DFT-r2SCAN predicts that Zr₂Rh₅Ir (No. 55) has an elastic constant (C44) of 162 GPa, an elastic constant (C55) of 162 GPa and an elastic constant (C66) of 92.9 GPa.